clean monoclinic ZrO2(-111) surface, reaction Zr(acnac)2* + Hacnac(g) → Zr(acnac)3* + H* (on O) (acnac = 4-iminopent-2-en-2-olate) at a top Zr atom (originally bonded to 6 O), cell area 1.33 nm² / rev-vdW-DF2//r2SCAN+rVV10 (remark: not checked against measurements; a state may be metastable; crowded by its periodic images; the last uptake includes an O atom's return to its site) / reaction energy ΔE for taking up the ligand -0.60 eV
clean β-Ga2O3(010), reaction GaCl3(CH3CN)* + CH3CN(g) → GaCl3(CH3CN)2* at a top Ga atom (originally bonded to 3 O), cell area 1.37 nm² / HSE06-D3(BJ)//r2SCAN+rVV10 (remark: not checked against measurements; a state may be metastable; the surface is metastable, as it has a lower form) / reaction energy ΔE for taking up the ligand -0.57 eV
amorphous HfOF2 (a-HfOF2), reaction Hf* + NH3(g) → Hf(NH3)* at a top Hf atom (originally bonded to 6 F), cell area 1.39 nm² / RPBE//r2SCAN+rVV10 (remark: not checked against measurements; a state may be metastable; one site of one small amorphous model) / reaction energy ΔE for taking up the ligand -0.82 eV
(001) SnF4 surface, reaction Sn(tfac)* + F* + Htfac(g) → Sn(tfac)2* + HF(g) (tfac = trifluoroacetylacetonate) at a top Sn atom (originally bonded to 6 F), cell area 1.65 nm² / r2SCAN+rVV10 (remark: not checked against measurements) / reaction energy ΔE for taking up the ligand 0.12 eV
(-111) HfF4 surface, reaction Hf(NMe2)2* + F* + Ga(NMe2)3(g) → Hf(NMe2)3* + GaF(NMe2)2(g) at a top Hf atom (originally bonded to 6 F), cell area 1.78 nm² / ωB97M-V//r2SCAN+rVV10 (remark: not checked against measurements; a state may be metastable) / reaction energy ΔE for taking up the ligand 0.38 eV
fivefold site of GaF3(01-12), reaction Ga(C2H5)* + F* + C2H6(g) → Ga(C2H5)2* + HF(g) at a top Ga atom (originally bonded to 5 F), cell area 2.01 nm² / HSE06-D3(BJ)//r2SCAN+rVV10 (remark: not checked against measurements; a state may be metastable) / reaction energy ΔE for taking up the ligand 1.94 eV
Cl-terminated m-HfO2(-111) (9.2 Cl nm⁻²), reaction Hf(CF3COO)3* + Cl* + CF3COOH(g) → Hf(CF3COO)4* + HCl(g) at a top Hf atom (originally bonded to 4 O and 3 Cl), cell area 1.31 nm² / r2SCAN+rVV10 (remark: not checked against measurements; includes the strain of a crowded layer; may include a rearrangement of the surface) / reaction energy ΔE for taking up the ligand -0.19 eV
GaN(0001) with 0.75 ML Cl (relative to top-layer Ga), reaction Ga* + Cl* + CH3OH(g) → Ga(OCH3)* + HCl(g) at a top Ga atom (originally bonded to 3 N and 2 Cl), cell area 1.05 nm² / rev-vdW-DF2//r2SCAN+rVV10 (remark: not checked against measurements; the polar slab has an unscreened field) / reaction energy ΔE for taking up the ligand 0.03 eV
pristine bixbyite Sc2O3(111) surface, reaction Sc(hfac)2* + Hhfac(g) → Sc(hfac)3* + H* (on O) at a top Sc atom (originally bonded to 5 O), cell area 1.67 nm² / ωB97M-V//r2SCAN+rVV10 (remark: not checked against measurements; a state may be metastable; crowded by its periodic images; the last uptake includes an O atom's return to its site) / reaction energy ΔE for taking up the ligand -2.04 eV
(100) LiF surface, reaction Li* + F* + Hdmae(g) → Li(dmae)* + HF(g) (dmae = 2-dimethylaminoethoxide) at a top Li atom (originally bonded to 5 F), cell area 1.18 nm² / ωB97M-V//r2SCAN+rVV10 (remark: not checked against measurements) / reaction energy ΔE for taking up the ligand 0.64 eV
amorphous ZrF4 (a-ZrF4), reaction ZrH* + F* + SiH4(g) → ZrH2* + SiH3F(g) at a top Zr atom (originally bonded to 6 F), cell area 1.39 nm² / ωB97M-V//r2SCAN+rVV10 (remark: not checked against measurements; one site of one small amorphous model) / reaction energy ΔE for taking up the ligand 0.94 eV
BaF2(111), reaction Ba(NMe2)* + F* + HNMe2(g) → Ba(NMe2)2* + HF(g) at a top Ba atom (originally bonded to 7 F), 1.48 nm² cell / HSE06-D3(BJ)//r2SCAN+rVV10 (remark: not checked against measurements) / reaction energy ΔE for taking up the ligand 2.07 eV